Simulation summary

RPBE run on Ti/Ni(111) (single adatom, 1.5% biaxial compression) finished: shortest distance to an Ni atom at the transition state of the lowest-barrier hop = 2.17 Å, h_TS of the easiest hop (zero at the clean surface's outermost atom) = 1.67 Å, Bader charge at the saddle point for the most favorable hop = 1.06 e, absolute Hirshfeld spin moment of the adatom at the saddle point of the easiest hop = 0.50 μ_B